Calculated properties

When LuH2Cl [R-3m, no. 166] is calculated with HSE06+D3(BJ), the enthalpy of formation is -1.4 eV per atom.

When Ge4S7O [Cm, no. 8] is calculated with MACE-MPA-0 (machine-learned potential) (remark: doubtful: it includes the strain energy of another functional's geometry), the enthalpy of formation is -0.3 eV per atom.

We ran HSE on Ag3PSe4 [P-43m, no. 215] (remark: doubtful: it includes the strain energy of another functional's geometry) and found that its enthalpy of formation is -0.1 eV per atom.

We ran rMS-RPBEl on Zr3Rh2AuAl3 [P-62m, no. 189] and found that its enthalpy of formation is -0.8 eV per atom.